DFT results

1. bare p(2×2) buckled-dimer (100) surface of germanium modified by adding 6.3 chlorine atoms per square nanometer, recoil ejection of GeCl from the surface, 6.591 eV center-of-mass recoil of GeCl along the outward normal, with its Ge atom 2.03 Å below the highest atom and 3 Ge-Ge bonds to the substrate, cell area 1.28 nm², T = 0 K, one trajectory: r2SCAN molecular dynamics ΔE_pot(t = 15.8 fs) 0.79 eV, ΔE_pot(t = 32.64 fs) 2.25 eV, ΔE_pot(t = 51.77 fs) 3.23 eV, ΔE_pot(t = 78.95 fs) 3.59 eV, ΔE_pot(t = 105.03 fs) 3.84 eV, ΔE_pot(t = 131.23 fs) 4.13 eV
2. free monolayer of h-BN, one impact of a neutral 5 eV F atom, incident along the normal, on a line that passes 0.71 Å from B at the top and 0.73 Å from N at the top, slab at 0 K, depths below the host's highest atom, negative above it: r2SCAN molecular dynamics (remark: one trajectory, not a mean) ΔE_pot(t = 115 fs) 1.48 eV, ΔE_pot(t = 156.8 fs) 1.85 eV, ΔE_pot(t = 198.7 fs) 1.16 eV
3. rearranged form of amorphous SiO2 with OH, then modified (added HF: 4.1 per nm²), recoil ejection of H2O from the surface, kick along the outward normal to the group H2O as a whole, which has no covalent bonds to the surface and whose H is outermost, 1.45 nm² cell at 0 K, one trajectory after a recoil of 1.048 eV: r2SCAN molecular dynamics (remark: may be off, as the trajectory didn't conserve energy well; a learned potential made the glass) ΔE_pot(t = 143.8 fs) 0.72 eV
4. monolayer of MoS2, one impact of a neutral 25 eV F atom, incident along the normal, aimed at a point 0.1 Å from the highest Mo atom, on a line that passes 1.77 Å from S at the top and 1.80 Å from S at the top, slab at 0 K, depths below the host's highest atom, negative above it: r2SCAN molecular dynamics (remark: one trajectory, not a mean) ΔE_pot(t = 108.8 fs) 10.59 eV, ΔE_pot(t = 653.6 fs) 8.44 eV
5. clean amorphous HfO₂ after addition of HF at 0.8 nm⁻², recoil ejection of HfF from the surface, 1.19 nm² cell, 0 K, one simulation of a 27.29 eV kick along the outward normal to the whole HfF unit, which is anchored by 5 Hf-O bonds and whose Hf sits 2.00 Å below the top atom: r2SCAN molecular dynamics (remark: a learned potential made the glass) ΔE_pot(t = 220.3 fs) 17.24 eV, ΔE_pot(t = 245.8 fs) 17.12 eV, ΔE_pot(t = 272.8 fs) 17.49 eV
6. S-modified Cu(111) (4.6 S nm⁻² added to the bare surface), recoil ejection of S from the surface, one trajectory with 4.938 eV imparted along the outward normal to the topmost atom, S, held to the surface by 3 S-Cu bonds, 0.66 nm² surface cell at 0 K: r2SCAN molecular dynamics ΔE_pot(t = 9.9 fs) 1.08 eV, ΔE_pot(t = 22.65 fs) 2.80 eV, ΔE_pot(t = 41.25 fs) 3.81 eV, ΔE_pot(t = 66.42 fs) 4.32 eV, ΔE_pot(t = 108.89 fs) 4.53 eV
7. GaN(0001), with H on three in four of the top Ga atoms, recoil ejection of N from the surface, kick along the outward normal to the N atom, which has 4 N-Ga bonds to the surface and lies 2.31 Å below the highest atom, 1.05 nm² cell at 0 K, one trajectory after a recoil of 11.93 eV: r2SCAN molecular dynamics ΔE_pot(t = 4.29 fs) 1.35 eV, ΔE_pot(t = 8.95 fs) 3.11 eV, ΔE_pot(t = 13.29 fs) 4.60 eV, ΔE_pot(t = 20.12 fs) 6.77 eV, ΔE_pot(t = 27.63 fs) 8.75 eV, ΔE_pot(t = 37.94 fs) 8.96 eV
8. bare TiN(100) slab, one impact of a neutral 50 eV Ar atom, θ = 0°, aim point 0.1 Å from the topmost Ti, impact parameter 0.10 Å to an Ti at depth 0.2 Å and 0.10 Å to an N at depth 2.2 Å, T = 0 K, depth positive below the host's top atom, negative above: r2SCAN molecular dynamics (remark: one trajectory, not a mean) ΔE_pot(t = 147 fs) 28.04 eV, ΔE_pot(t = 353 fs) 20.52 eV
9. Si(111), with one H on each top Si atom, after 7.8 exchanges per nm² of H for Cl, one impact of a neutral 50 eV Ar atom, incident along the normal, on a line that passes 1.72 Å from Cl 2.1 Å above the top and 1.72 Å from Si at the top, slab at 0 K, depths below the host's highest atom, negative above it: r2SCAN molecular dynamics (remark: one trajectory, not a mean) ΔE_pot(t = 27.2 fs) 5.35 eV, ΔE_pot(t = 31.9 fs) 5.94 eV, ΔE_pot(t = 61.5 fs) 26.71 eV, ΔE_pot(t = 161.5 fs) 29.80 eV, ΔE_pot(t = 368.5 fs) 22.67 eV, ΔE_pot(t = 614.5 fs) 18.72 eV
10. fully H-passivated, Si-terminated 4H-SiC(0001), one H per top Si, recoil ejection of H from the surface, PKA: outermost H with 1 H–Si bond to the surface, E_PKA = 4.075 eV, direction: outward normal, cell: 0.98 nm², temperature: 0 K, one trajectory: r2SCAN molecular dynamics ΔE_pot(t = 2.04 fs) 1.20 eV, ΔE_pot(t = 4.68 fs) 2.68 eV, ΔE_pot(t = 8.7 fs) 3.46 eV, ΔE_pot(t = 13.47 fs) 3.73 eV
11. a-InGaZnO₄ with each replaced O exchanged for 2 F, 3.4 per nm², starting from the bare surface, recoil ejection of ZnF from the surface, kick along the outward normal to the group ZnF as a whole with ligands that it shared with its neighbours, which has 2 Zn-O, 2 Zn-F and 1 F-Ga bonds to the surface and whose Zn lies 1.20 Å below the highest atom, 1.16 nm² cell at 0 K, one trajectory after a recoil of 7.585 eV: r2SCAN molecular dynamics (remark: may be off, as the trajectory didn't conserve energy well; a learned potential made the glass) ΔE_pot(t = 150.21 fs) 4.67 eV, ΔE_pot(t = 192.12 fs) 5.25 eV
12. F-modified Mo(110) (3.6 F nm⁻² added to the bare surface), recoil ejection of Mo from the surface, surface-normal outward recoil, Er = 8.331 eV, Mo with 10 Mo-Mo / 1 Mo-F bonds to the surface, 1.43 Å below the topmost atom, lateral cell 0.84 nm², 0 K, one trajectory: r2SCAN molecular dynamics ΔE_pot(t = 137.81 fs) 6.86 eV, ΔE_pot(t = 177.04 fs) 6.98 eV, ΔE_pot(t = 229.35 fs) 7.28 eV
13. Si₃N₄(10-10) (β), bare then modified, 2 N ⟶ 3 O at 3.0 nm⁻², recoil ejection of SiO3 from the surface, one trajectory at a recoil energy of 27.13 eV, collective outward-normal kick to SiO₃ including bridging ligands, 1 Si-N and 3 O-Si surface bonds, Si 1.04 Å below the highest atom, 1.32 nm² cell, 0 K: r2SCAN molecular dynamics ΔE_pot(t = 66.2 fs) 15.75 eV, ΔE_pot(t = 78.61 fs) 16.23 eV, ΔE_pot(t = 93.87 fs) 17.01 eV, ΔE_pot(t = 110.17 fs) 16.39 eV
14. F-modified Al(110) (8.9 F nm⁻² added to the bare surface), recoil ejection of AlF from the surface, kick along the outward normal to the group AlF as a whole, which has 4 Al-F and 1 Al-Al bonds to the surface and whose Al lies 1.43 Å below the highest atom, 0.90 nm² cell at 0 K, one trajectory after a recoil of 11.63 eV: r2SCAN molecular dynamics ΔE_pot(t = 83.23 fs) 6.56 eV, ΔE_pot(t = 106.87 fs) 6.95 eV, ΔE_pot(t = 136.94 fs) 6.84 eV, ΔE_pot(t = 190.98 fs) 7.91 eV, ΔE_pot(t = 262.85 fs) 8.12 eV